| formula | system | functional | remark | electron potential energy in vacuum outside the positive polar surface minus that outside the negative one [eV] |
|---|---|---|---|---|
| a free-standing (011) film of 8 cation layers cut from polar orthorhombic (Pca21) Hf0.5Zr0.5O2 | polar axis c, Hf and Zr in alternate planes, at +1.5% biaxial strain, with 1 × (OH⁻ added on the positive face and H⁺ added on the negative face) per 39 Å² cell | r²SCAN on r²SCAN+rVV10 geometries | not checked against measurements; sensitive to the arrangement of H | 1.46 |